Simulation summary

| formula | space group | case | functional | remark | result |
|---|---|---|---|---|---|
| post-reaction complex for the gas-phase ligand metathesis SiHCl₃ + In(CH₃)₃ → SiHCl₂CH₃ + In(CH₃)₂Cl | - | multiplicity = 1 | ωB97X-D3(BJ) | - | entropy at 298 K and 1 bar relative to the separated reactants -161.7 J/(mol K); Cl-In distance (additional bond between the two reactants) 2.83 Å; Cl-In Mayer bond order (additional bond between the two reactants) 0.21; total Hirshfeld charge on the first reactant's atoms -0.18 e |
| a-InZnO (In:Zn = 2:1) | - | Zn atom (bonded to 4 O; 3.82 Å from the defect) at an O vacancy holding one H (charge +1; as H on metal; the missing O was bonded to 1 In and 2 Zn; nearest metals Zn at 1.9 Å, In at 1.9 Å, Zn at 2.4 Å, In at 3.4 Å and In at 3.5 Å) | DFT (r2SCAN) | such values missed their lab check; a learned potential made the glass | quadrupole coupling C_Q of ⁶⁷Zn -22.2 MHz; field-gradient asymmetry η 0.17 |
| Ge(100)-(2×1) surface made up of H–Ge–Ge–SH dimers with all SH groups on one side of the row | - | band of the antisymmetric Hf-Cl stretch of Cl bonded to Hf (one mode per cell) at the reacting site after the step S-H* + HfCl4 → S-HfCl3* + HCl, cell covering 1.3 square nanometres | r2SCAN+rVV10 | the product may have lower forms | mean length of the stretching bonds 2.385 Å; Cartesian force constant between the bond's two atoms (along the bond) 9.9 eV/Å² |
| *HCOOH → *CHOH + *O on (CH₃)₃CN*-precovered Mo(110), 2.9 (CH₃)₃CN* nm⁻² | - | 1.75 nm² of surface per periodic cell | rev-vdW-DF2 | this method missed its lab check on clean surfaces' barriers; the clean surface's cell may differ in width | energy of the transition state less that on the clean surface, both relative to the gas 0.42 eV |
| near-interfacial F_i defect in the SiO₂-on-Si(001) structure (model #2) | - | interface 1, 1.3 Å deep in Si, 2 bonded Si neighbours when charged +1, 1 when charged -1 | hybrid DFT (HSE06) | one site in one model; includes a wider rearrangement of the stack; its rebonding leaves an atom further out short of a bond; the defect moves or rebonds away from this site; its depth differs with its charge; this method missed its lab check; includes rebonding | mass-weighted displacement ΔQ between the charge states (+1/-1) 19.6 amu^½ Å |
| bare θ-TaN(0001), ending in Ta | - | reacted EtSH (split into C2H5 (on Ta), S (on Ta) and H (on Ta)), adsorbed at a surface density of 1.12 × 10¹⁴ per cm² | r2SCAN on r2SCAN+rVV10 geometries | the surface is metastable, as it has a lower form; other products may be lower | work function with the adsorbate 4.30 eV |
| clean 4H-SiC (112̄0) | - | F atom (bonded to Si of the surface) of reacted HF (split into F (on Si) and H (on C)), adsorbed at a surface density of 0.93 × 10¹⁴ per cm² | r2SCAN+rVV10 | other products may be lower | bond length F-Si (to the surface) 1.59 Å; height above the adsorbate-free surface's top heavy atom 1.4 Å |
| polar orthorhombic (Pca21) ZrO₂ with Sc on 6.25% of the cation sites and H on 3.12% of the anion sites | - | zero stress, one Zr₃₀Sc₂O₆₂H₂ special quasirandom structure (SQS) | r2SCAN+rVV10 | - | mean Born effective charge of Sc 3.93 e; mean Born effective charge of Zr 5.35 e; mean Born effective charge of O -2.68 e; mean Born effective charge of H -0.99 e |
| monoclinic InGaZnO₄ (indium gallium zinc oxide) | P2/m | F in an interstitial position, Ga and Zn ordered in rows, charge +2, spin 3/2, about Cs symmetry, nucleus: In with 6 O at 2.14 to 2.25 Å, 7.38 Å from the atom with the most spin, mean of 2 alike | PBEsol on HSE06 geometries | the isotropic part lacks core polarization | isotropic ¹¹⁵In hyperfine coupling a -4.74 MHz; axial ¹¹⁵In hyperfine coupling b (A∥ = a + 2b) 0.09 MHz |
| conversion of adsorbed PtF₆ and adsorbed hydrogen into adsorbed PtF₅ and adsorbed HF on Pt(111) | - | - | r2SCAN+rVV10//rev-vdW-DF2 | the same calculation in rev-vdW-DF2 missed its lab check; the path may rise further; only an estimate, as no saddle converged | activation barrier from the separately adsorbed reactants 0.62 eV |
| monoclinic gallium sesquioxide | - | complex of H in an interstitial position and interstitial O, total spin moment of 1 μB in the +2 charge state and 0 μB in the +1 charge state | DD-r2SCAN | the pair isn't bound at some charges | mass-weighted displacement ΔQ between the charge states (+2/+1) 3.08 amu^½ Å; largest displacement of an atom between the charge states (+2/+1) 0.29 Å |
| bare β-Si3N4(0001) | - | surface Si atom (bonded to 3 N, and to C of the adsorbate; 0.2 Å below the adsorbate-free surface's top heavy atom) beside reacted SiMe2(NMe2)2 (split into C6H17N2Si (on N and Si) and H (on N)), coverage 0.67 per nm² | HSE06 ΔSCF on r2SCAN+rVV10 geometries | its lab check passed, but had no case like this; the surface is metastable, as it has a lower form; other products may be lower | core-level Si 2p3/2 binding energy (from the vacuum level of the adsorbate-free surface, calibrated to one measured line) 106.17 eV; core-level Si 2p3/2 binding-energy shift (relative to the substrate's own line) -0.64 eV |
| clean Ta(110) | - | Si atom (in ClSi; bonded to Cl, and to 4 Ta of the surface) of reacted SiCl4 (split into ClSi (on Ta) and 3 × Cl (on Ta)), adsorbed at a surface density of 0.81 × 10¹⁴ per cm² | r2SCAN ΔSCF on r2SCAN+rVV10 geometries | not checked against measurements; other products may be lower | core-level Si 2p3/2 binding-energy shift (relative to Si bonded to 4 Cl in gaseous SiCl4, after adding the adsorbate-free surface's work function) -6.41 eV; initial-state part of the Si 2p3/2 shift (relative to Si bonded to 4 Cl in gaseous SiCl4, after adding the adsorbate-free surface's work function) -2.92 eV; final-state (screening) part of the Si 2p3/2 shift (relative to Si bonded to 4 Cl in gaseous SiCl4, after adding the adsorbate-free surface's work function) -3.49 eV |
| Si (elemental silicon) | - | complex of a substitutional Au atom and a substitutional Sn atom, charge +1, spin 1, about C3v symmetry, nucleus: Sn with 3 Si at 2.54 Å and 1 Au at 2.70 Å, part of the defect, 2.7 Å from the atom with the most spin | DD-PBE0 on HSE06 geometries | the ground state is unsure; rough, as it's sensitive to the k-mesh; the isotropic part lacks core polarization | isotropic ¹¹⁹Sn hyperfine coupling a 49.2 MHz; axial ¹¹⁹Sn hyperfine coupling b (A∥ = a + 2b) 3.61 MHz |
| the transition state of the gas-phase reaction Al(CH3CH(CH3)O)(CH3)2 + SiCl(OSiH3)3 → Al(CH3CH(CH3)O)(CH3)Cl + Si(CH3)(OSiH3)3 | - | singlet path; second reactant: a molecular model of a chloride; surface modeled: silica | ωB97X-D3(BJ) | another of the model's groups binds in the highest saddle, which may lie too low | Al-C distance (breaking bond) 2.54 Å; Al-C Mayer bond order (breaking bond) 0.23; Si-Cl distance (breaking bond) 2.42 Å; Si-Cl Mayer bond order (breaking bond) 0.66; Al-Cl distance (forming bond) 3.20 Å; Al-Cl Mayer bond order (forming bond) 0.11 |
| AlN (aluminium nitride) | - | complex of Be at the Al position and Mg at the Al position, charge -1, spin 1/2, about Cs symmetry, nucleus: N with 3 Al at 1.84 to 1.87 Å and 1 Mg at 2.01 Å, 3.38 Å from the atom with the most spin, mean of 2 alike | DD-PBE0 on HSE06 geometries | - | isotropic ¹⁴N hyperfine coupling a 1.48 MHz; axial ¹⁴N hyperfine coupling b (A∥ = a + 2b) 1.52 MHz; net spin on the atom (in its Voronoi cell) 0.027 electrons |
| outward diffusion of O at the Co/Si-terminated CoSi2(110) surface | - | the most weakly bound atom of an adsorbed layer of 4.9 O atoms/nm² (4 per cell), with the others left on the surface, from its most stable site up to 2.15 Å deep to that on the surface | BEEF-vdW on rescaled rev-vdW-DF2 geometries | not checked against measurements; a whole plane shifted sideways, so it may depend on the slab's size | overall barrier (without zero-point energy) 0.65 eV |
| alpha-aluminum(III) oxide | R3̄c | complex of F at the O position and an O vacancy defect, total spin moment of 0 μB in the +3 charge state and 1 μB in the +2 charge state, with a metastable structure in the +2 charge state | hybrid DFT (HSE06) | the pair isn't bound at some charges | transition level above valence band (+3/+2) 3.71 eV; transition level below conduction band (+3/+2) 4.40 eV |
| *RuO₄ → *RuO₃ + *O on CH₃*-precovered Ru(0001), 5.9 CH₃* nm⁻² | - | 1.02 nm² of surface per periodic cell | rev-vdW-DF2 | this method missed its lab check on clean surfaces' barriers; the clean surface's value is doubtful | energy of the transition state less that on the clean surface, both relative to the gas 0.88 eV |
| yttrium-doped Hf₀.₅Zr₀.₅O₂, monoclinic P21/c polymorph, 12.5% cation-site substitution, 3.12% of O sites vacant as compensation | - | in-plane cell vectors of the polar phase's (111) plane scaled by +2% biaxial strain, own orientation of lowest energy, one special quasi-random Hf₁₄Zr₁₄Y₄O₆₂ cell | DFT (r2SCAN) | not checked against measurements; the polar phase is strongly distorted | energy relative to the polar Pca21 film 8.7 meV per formula unit |
| reaction Ir(CH2CHCHCH2)Cp(g) + CH3OH(g) → Ir(s) + 9/2 C2H2(g) + CO(g) + 3 H2(g) | - | - | r2SCAN+rVV10//rev-vdW-DF2 | this method missed its lab check, putting depositions too far uphill | electronic reaction energy 11.24 eV; reaction free energy with each gas at 1 bar (200 °C) 5.56 eV; reaction free energy with each gas at 1 bar (300 °C) 4.59 eV; reaction free energy with each gas at 1 bar (400 °C) 3.60 eV |
| amorphous In-Ga-Zn oxide (In:Ga:Zn = 2:3:1) | - | O atom (bonded to 2 Ga and 1 Zn; 3.09 Å from the defect) at an O vacancy (charge 0; the missing O was bonded to 2 In, 1 Ga and 1 Zn; nearest metals Zn at 1.6 Å, Ga at 1.7 Å, In at 2.4 Å, In at 2.6 Å and In at 3.5 Å) | LAK on r2SCAN geometries | such values missed their lab check; a learned potential made the glass | quadrupole coupling C_Q of ¹⁷O 4.54 MHz |
| ZrO₂ with the monoclinic P21/c structure and dual cation substitution by Ba (3.12%) and Mo (3.12%) | - | zero stress, one Zr₃₀BaMoO₆₄ special quasirandom structure (SQS) | DFT (PBEsol) | not checked against measurements | energy relative to the polar Pca21 phase -39.2 meV per formula unit |
| a-InGaO (In:Ga = 1:1) | - | O atom (bonded to 1 In and 2 Ga at 1.90 to 2.30 Å), pristine, quenched model 8 | DFT (r2SCAN) | such values missed their lab check; a learned potential made the glass | quadrupole coupling C_Q of ¹⁷O 5.17 MHz; field-gradient asymmetry η 0.49 |